Computed values

With r2SCAN, we obtain for tetragonal Y$_2$AgAu$_4$Al$_3$ (space group P$\bar{4}$m2) a reflectance at 450 nm of 36 %, a reflectance at 550 nm of 61 %, a reflectance at 633 nm of 74 % and a reflectance at 650 nm of 74 %.
Calculations on orthorhombic TaCoPd$_2$ (space group Amm2) with r2SCAN yield an unscreened plasma frequency of 1.95 eV, a root mean square (RMS) electron velocity on the Fermi surface of 2.10 ×10⁵ m/s, a ρ·λ of 30.9 ×10⁻¹⁶ Ω m², a minimum unscreened plasma frequency of 1.54 eV, a Drude plasma energy (maximum over directions) of 2.35 eV and a resistivity scaling figure of merit ρλ for the best axis of 20.3 ×10⁻¹⁶ Ω m².
With r2SCAN, we obtain for tetragonal Nb$_5$B$_2$Sb (space group I4/mcm) an unscreened plasma frequency of 2.77 eV, a root mean square (RMS) electron velocity on the Fermi surface of 4.14 ×10⁵ m/s, a ρ·λ of 28.8 ×10⁻¹⁶ Ω m², a minimum unscreened plasma frequency of 2.43 eV, a Drude plasma energy (maximum over directions) of 3.36 eV and a resistivity scaling figure of merit ρλ for the best axis of 20.5 ×10⁻¹⁶ Ω m².
With r2SCAN, we obtain for orthorhombic BaNi$_2$Al$_5$ (space group Immm) an absolute value of eQV_zz/h at the nickel nucleus of 4.83 MHz and a highest-frequency Ni NQR line of 2.50 MHz.
Calculations on tetragonal Mg$_4$MnTe$_4$Se (space group I$\bar{4}$) with r2SCAN+rVV10 shifted to the HSE06 gap yield a refractive index n (λ → ∞) of 2.26, a high-frequency dielectric constant of 5.12, a real part of the complex refractive index at 589 nm of 2.39, a long-wavelength refractive-index anisotropy of 0.002, a birefringence (λ = 589 nm) of 0.004 and an Abbe coefficient of 13.
With r2SCAN shifted to the HSE06 gap, we obtain for AuCrS2 (space group R-3m) a calculated absorption edge offset above E$_g$ of 0.80 eV, a photon energy hν at the 10 per micron onset of direct absorption of 2.79 eV, a 589 nm absorption coefficient due to k-conserving transitions of 0.00 per μm and a limiting efficiency of a 0.5-micrometre-thick solar cell based on the direct absorption spectrum of 6.3 %.
With r2SCAN, we obtain for tetragonal PbS$_2$ (space group I4/mcm) a G-modulus of 24.6 GPa, an E-modulus of 64.5 GPa, a ν of 0.31, a D$_{calc}$ of 6.30 g/cm³, a bulk modulus of 57.3 GPa and an A^U of 1.0.
With r2SCAN, we obtain for orthorhombic K$_2$AmF$_6$ (space group Immm) a number of 2p electrons per fluorine atom in filled states of 5.6 and a F 2p-band center vs. VBM (occupied states) of -2.69 eV.
Calculations on hexagonal La$_3$Ni$_2$In$_3$ (space group P$\bar{6}$2m) with r2SCAN yield a density of states at the Fermi level of 0.74 per eV per atom.
With r2SCAN+U+rVV10, we obtain for rhombohedral SrMn$_3$Br$_8$ (space group R$\bar{3}$m) a shortest Mn–Br distance of 2.71 Å and a shortest Sr–Br distance of 2.96 Å.
Calculations on monoclinic CsKMnI$_4$ (space group P2$_1$/m) with r2SCAN+U+rVV10 yield a splitting between the top valence band and the next same-spin band of 0.01 eV.
Calculations on rhombohedral Rb$_3$TaPoSe$_3$ (space group R3m) with HSE06 yield a calculated smallest direct gap of 2.77 eV, a calculated E$_g$ (with SOC) of 2.30 eV and a calculated smallest direct gap including spin–orbit coupling (SOC) of 2.30 eV.
Calculations on tetragonal Mg$_4$CuAg$_3$ (space group P4/mmm) with r2SCAN yield a ΔH$_f$ of -0.17 eV/atom.
Calculations on monoclinic C$_8$H$_{12}$N$_6$O$_4$ (space group P2$_1$/c) with r2SCAN+rVV10 yield an average C Bader charge of 0.95 e, an average H Bader charge of 0.28 e, an average O Bader charge of -1.26 e and an average N Bader charge of -0.99 e.
With HSE06, we obtain for orthorhombic Rb$_2$KAuO$_2$ (space group Pnnm) a calculated band-gap energy of 3.15 eV.
Calculations on orthorhombic EuYCuSeS$_2$ (space group Cmcm) with HSE06 yield a calculated smallest direct gap of 1.51 eV.
With r2SCAN, we obtain for monoclinic Zr$_4$CoRh$_3$ (space group Pm) a volume of 17.6 Å^3/atom.
With HSE06, we obtain for cubic Fr$_2$KScBr$_6$ (space group Fm$\bar{3}$m) a calculated band-gap energy of 4.69 eV.
With r2SCAN, we obtain for Pd5In (space group P-62m) a real part of the dielectric function at 633 nm of -8.4 and an imaginary part of the dielectric constant at a wavelength of 633 nm of 19.
Calculations on tetragonal Y$_2$RhPd (space group P4/mmm) with r2SCAN yield a number of 4d electrons per yttrium atom in filled states of 2.0, a barycentre of the filled part of the Y 4d band referenced to the Fermi energy of -2.56 eV, a number of 4d electrons per rhodium atom in filled states of 8.4, a barycentre of the filled part of the Rh 4d band referenced to the Fermi energy of -2.48 eV, a number of 4d electrons per palladium atom in filled states of 9.3 and a barycentre of the filled part of the Pd 4d band referenced to the Fermi energy of -3.55 eV.
With r2SCAN, we obtain for tetragonal Ti$_4$IrAg (space group P4/mmm) a calculated band-gap energy of 0.00 eV.
Calculations on LiInNpBr6 (space group P-31c) with r2SCAN+rVV10 yield an effective mass of holes in the a–b plane of 1.4 m₀ and a m$_h$* along c of 1.2 m₀.
With r2SCAN, we obtain for cubic PbZrO$_3$ a calculated direct-gap volume deformation potential a$_V$ of -0.66 eV and a bulk modulus of 171 GPa. In experiments on PbZrO3 (orthorhombic perovskite, Pbam), the bulk modulus is 154 GPa.
With r2SCAN, we obtain for tetragonal Zr$_2$Ag$_3$ (space group P4/nmm) an imaginary part of the dielectric constant due to interband transitions at 0.5 eV of 39, an imaginary part of the dielectric constant due to interband transitions at 0.75 eV of 24, an imaginary part of the dielectric constant due to interband transitions at 1 eV of 29, an imaginary part of the dielectric constant due to interband transitions at 1.25 eV of 28, an imaginary part of the dielectric constant due to interband transitions at 1.5 eV of 28 and an imaginary part of the dielectric constant due to interband transitions at 2 eV of 21.
With r2SCAN, we obtain for CaMg2Cu (space group Cmcm) an absolute value of eQV_zz/h at the magnesium nucleus of 3.97 MHz, a highest-frequency Mg NQR line of 1.09 MHz, a Cu-site V$_{zz}$ of 2.40 ×10²¹ V/m², an asymmetry parameter η of the Cu EFG tensor of 0.64, an absolute value of eQV_zz/h at the copper nucleus of 12.8 MHz and a highest-frequency Cu NQR line of 6.82 MHz.
Calculations on monoclinic LaAsO$_3$ (space group P2$_1$/m) with r2SCAN yield an energy separation between the two highest valence bands of 0.08 eV.
Calculations on monoclinic SrLaMnTaO$_6$ (space group Pc) with r2SCAN+U yield an effective electron mass in the b direction of 3.1 m₀, an electron effective mass in a direction tilted 4 degrees from the perpendicular to the ab plane of 3.6 m₀ and an electron effective mass along a direction 4° from [100] of 4.9 m₀.
With r2SCAN, we obtain for rhombohedral Sc$_4$Pd$_2$CuIn (space group R$\bar{3}$m) a wavelength of the dip in R(λ) of 440 nm and a reflectivity at the dip of 32 %.
With r2SCAN, we obtain for orthorhombic Sr$_2$Pd$_5$Sn$_4$ (space group Fmmm) an imaginary part of the dielectric constant due to interband transitions at 0.5 eV of 66, an imaginary part of the dielectric constant due to interband transitions at 0.75 eV of 48, an imaginary part of the dielectric constant due to interband transitions at 1 eV of 33, an imaginary part of the dielectric constant due to interband transitions at 1.25 eV of 22, an imaginary part of the dielectric constant due to interband transitions at 1.5 eV of 13 and an imaginary part of the dielectric constant due to interband transitions at 2 eV of 10.
Calculations on AgPd3O6 (space group Cmmm) with r2SCAN (remark: metallic, and in good metals electrons carry most of the heat) yield a ratio of bulk modulus to shear modulus of 3.63, a longitudinal wave velocity of 5.94 km/s, a shear-wave speed c$_s$ of 2.67 km/s, an average sound speed v$_{avg}$ of 3.01 km/s, a Debye temperature of 397 K and a minimal lattice thermal conductivity (k$_{min}$) of 1.2 W/m-K.
With r2SCAN, we obtain for orthorhombic CaFe$_6$Ga$_6$ (space group Immm) a ρ × λ (worst axis) of 20.6 ×10⁻¹⁶ Ω m².
With r2SCAN+rVV10, we obtain for AgTeSe2 (space group Pmn21) an average volume of silver atoms by Bader partitioning of 22.2 Å³, an average volume of tellurium atoms by Bader partitioning of 28.6 Å³ and an average volume of selenium atoms by Bader partitioning of 28.0 Å³.